Calculated properties

compound	symmetry	functional	Bi2Te2Se–Bi2S2Se mixing energy (P2/m endmembers as reference) [meV per atom]
Bi2TeSSe	Pm	optB88-vdW	24.60